PBEsol on HSE06 geometries run on monoclinic HfO₂ (space group P2₁/c, no. 14), Ba_Hf-Ta_Hf complex, charge -2, spin 1/2, about C1 symmetry, nucleus: Hf with 7 O at 2.04 to 2.23 Å, 3.38 Å from the atom with the most spin (remark: hardly checked against measurements for such a metal; the isotropic part lacks core polarization) finished: isotropic ¹⁷⁷Hf hyperfine coupling a = 24.1 MHz, axial ¹⁷⁷Hf hyperfine coupling b (A∥ = a + 2b) = -0.43 MHz